Computed values

According to r2SCAN, a dilute Tl impurity in CoIr2 [Immm, No. 71] has a heat of solution of thallium on the iridium sublattice of 1.89 eV, an enthalpy of solution of Tl substituting for Ir at the solubility limit of 1.89 eV and a Tl_Ir defect relaxation volume ΔV_rel of 7.6 Å^3.